r2SCAN+rVV10 predicts that As2TeO8 (Cc) has a net magnetic moment μ of 0.0 μ_B/atom.
r2SCAN gives BaMg2Si2O7 (Cmcm) a net magnetic moment μ of 0.0 μ_B/atom.
r2SCAN+rVV10 predicts that SrBi3 (Pm-3m) has a net magnetic moment μ of 0.0 μ_B/atom.
r2SCAN+rVV10 predicts that Ba3P (P6_3/mcm) (remark: the magnetic order is undecided) has a net magnetic moment μ of 0.2 μ_B/atom.
r2SCAN predicts that HgNbO3 (P4_12_12) has a net magnetic moment μ of 0.0 μ_B/atom.
r2SCAN gives Li2ZrTiPt2Ga2 (R3m) a net magnetic moment μ of 0.0 μ_B/atom.
r2SCAN+rVV10 predicts that HfRu2Ir2Ga3 (P-4m2) has a net magnetic moment μ of 0.0 μ_B/atom.
r2SCAN+rVV10 gives PbAs2Te4 (C2/m) a net magnetic moment μ of 0.0 μ_B/atom.
r2SCAN predicts that Be2GeS4 (P-42m) has a net magnetic moment μ of 0.0 μ_B/atom.
r2SCAN predicts that Hg2Hf7O16 (R-3) has a net magnetic moment μ of 0.0 μ_B/atom.
HSE06 predicts that CdGe2Se (Pmn2_1) has a net magnetic moment μ of 0.0 μ_B/atom.
HSE06 predicts that ZrTiRu2Ir2Al2 (P-4m2) has a net magnetic moment μ of 0.0 μ_B/atom.